Computed values

crystal & case & method & interatomic distance d_C–C from the defect C, averaged over 4 adjacent C atoms [Å] \\
\hline
3C-silicon carbide & Al–C defect pair (AlSi–CSi), 3C polytype, charge -1, Cs symmetry & PBEsol at r²SCAN's lattice & 1.656 \\